First-principles data

DFT-PBEsol gives Pt substituting for Ni in Nb4NiInC2 (P-6m2) (1 in 4) an energy of substitution of -1.01 eV.